(0001) face of beta-Si3N4 bearing 6.0 NH2 and 6.0 NH species per square nanometre, surface N atom (bonded to 2 Si, and to Hf of the adsorbate; 1.5 Å below the adsorbate-free surface's top heavy atom) beside the adsorbed product of the step N-H* + HfI4 → N-HfI3* + HI, at a coverage of 0.67/nm²; r2SCAN+rVV10 (remark: the product may have lower forms); N-Si bond distance 1.71 Å; N–Hf bond length to the adsorbate 2.08 Å